| compound | case | functional | remark | Arrhenius E_des for intact molecular desorption at 250 °C [eV] | log10 of the molecular desorption rate constant in s⁻¹ at 150 °C | log10 of the molecular desorption rate constant in s⁻¹ at 250 °C | log10 of the molecular desorption rate constant in s⁻¹ at 350 °C |
|---|---|---|---|---|---|---|---|
| SiOCH, modeled as methylated amorphous SiO₂ with 2.8 Si-CH₃ and 1.4 OH per nm² | butylsilane adsorbed, in-plane cell area 1.45 nm² | transition-state theory on ωB97M-V//r2SCAN+rVV10 | not checked against measurements; one patch of a glass that a learned potential made; the slab may have a lower form | 0.57 | 10.5 | 11.9 | 12.7 |